Simulation summary

compound	symmetry	case	method	remark	highest zone-center phonon frequency [cm⁻¹]
Cd3 S2 Sn1 Te2	P3m1	P = 6 GPa	r2SCAN	without LO-TO splitting	296
Rb2SrPb2Se4	C2/m	-	r2SCAN	without LO-TO splitting	179
Au2 Ge1 Te4 Zn1	I-42m	-	rev-vdW-DF2	without LO-TO splitting	189
Bi2 Cd1 Si1	I-42d	+1% axial strain in the [100] direction	LDA	without LO-TO splitting	304
Al1 Ni2	Fd-3m	same cell size and shape as Ni2In	SevenNet-0 (machine-learned potential)	without LO-TO splitting	302
In5PAs4	Imm2	-	PET-MAD-S 1.6 (machine-learned potential)	without LO-TO splitting	308
TiAl3-type TaPd3	-	-	HSE06	without LO-TO splitting	220
Bi2 O6 Te1	Ccce	-	r2SCAN+D4	without LO-TO splitting	774
Ca1 In4 Sb2	R-3m	-	PET-OMAD-S (machine-learned potential)	without LO-TO splitting	165
Ga1 Mo1 Nb1 Sc1	P4mm	(110) in-plane biaxial strain of +0.5%	HISS	without LO-TO splitting	290
Pb2 S5 Te2 Zn5	R3m	same cell size and shape as Cd2Zn5S5Te2	PET-OMat-S (machine-learned potential)	without LO-TO splitting	359
Ga2 N4 Sn1 Zn1	Pm	-	MACE-MPA-0+D3(BJ) (machine-learned potential)	without LO-TO splitting	671